Simulation summary

At the DFT (r2SCAN) level, Ag2Cs4F13 [#65] shows a max. atomic moment of 0.86 μB and a μ_0M_s of 0.09 T.